r2SCAN meta-GGA gives O vacancy with 2 added H atoms near the amorphous ZrO2/amorphous Al2O3 interface (0.1 Å deep in a-Al2O3, measured from interface 1) (remark: one site in one model; a nearby site is lower; a lower state of another sort isn't counted; not checked against measurements) a total energy gain from adding 2 free H atoms, charge state 0 throughout of 6.30 eV.
r2SCAN meta-GGA gives a near-interface N vacancy complexed with 2 H atoms for Si3N4 on the polar faces of GaN (interface 1, GaN (0001) (Ga face)/amorphous Si3N4, d = 5.1 Å into the Si3N4) (remark: one site in one model; includes a wider rearrangement of the stack; its rebonding leaves an atom further out short of a bond; the passivant doesn't stay bonded at the defect; not checked against measurements) a total energy gain from adding 2 free H atoms, charge state +3 throughout of 6.66 eV and an energy to remove 2 H atoms to the free-atom limit, Fermi level at the top of the GaN valence band of 6.66 eV.
HISS predicts that a Ga vacancy decorated with 2 H atoms near the Al2SiO5/GaN(0001) interface (at a depth of 3.5 Å in GaN, measured from interface 1 between its Ga face (0001) and Al2SiO5) (remark: one site in one model; the defect moves or rebonds away from this site; includes a wider rearrangement of the stack; not checked against measurements) has a binding energy vs. 2 free H atoms (bound if > 0), Fermi energy at the centre of the GaN gap of 9.11 eV.